{"compound": "ordered Hf0.25Zr0.5Ti0.25O2", "space_group": "No. 4", "method": "HSE06", "theoretical minimum vertical gap between the valence and conduction bands [eV]": 4.09}
{"compound": "scandium tungsten carbide ScWC2", "space_group": "No. 166", "method": "r²SCAN with the coupling to phonons", "Sommerfeld constant γ from r2SCAN [mJ/(mol K²)]": 9.89}
{"compound": "Zn2SnSb2I2", "space_group": "No. 115", "method": "HSE06", "theoretical band gap [eV]": 1.2}
{"compound": "molybdenum iridium boride Mo2IrB6", "space_group": "No. 63", "method": "time-dependent r²SCAN", "main EELS peak energy (TDDFT) [eV]": 26.0}